DFT results

When SrNi4Sb2 [I4/mcm] is calculated with DFT (r2SCAN), the shear modulus G is 38 GPa and the tensile modulus is 103 GPa.
When Lu6V36C35 [C2/m] is calculated with DFT (r2SCAN), the shear modulus G is 161 GPa and the tensile modulus is 387 GPa.
We ran DFT (r2SCAN) on ZnBe2N2 [P-3m1] and found that its shear modulus G is 90 GPa and its tensile modulus is 236 GPa.
We ran DFT (r2SCAN) on Pt7Ge [Fm-3m] and found that its shear modulus G is 46 GPa and its tensile modulus is 130 GPa.